Calculated properties

Within N12, NdP5 (neodymium phosphide) (space group P2_1/m, No. 11) is found to have a net moment of 0.5 μB/atom.